Calculated properties

crystal & theory & vibrational free energy at 50 K [meV per atom] & vibrational free energy at 100 K [meV per atom] & vibrational free energy at 200 K [meV per atom] & vibrational free energy at 298 K [meV per atom] & vibrational free energy at 600 K [meV per atom] & vibrational free energy at 1000 K [meV per atom] \\
\hline
half-Heusler TbPtSb & r2SCAN & 21 & 15 & -11 & -48 & -208 & -479 \\